Within PBEsol, a coherent epitaxial Nb film on Mo(110) (remark: the same calculation in r2SCAN+rVV10 missed its lab check on wetting; the program warned about an electronic state) is found to have a first-layer binding energy per atom with respect to isolated gas-phase atoms (positive if bound) of 8.08 eV.
Within rev-vdW-DF2, pseudomorphic Pt on bare MgO(100) (remark: the same calculation in r2SCAN+rVV10 missed its lab check on wetting; the program warned about an electronic state) is found to have a first-layer binding energy per atom with respect to isolated gas-phase atoms (positive if bound) of 3.83 eV.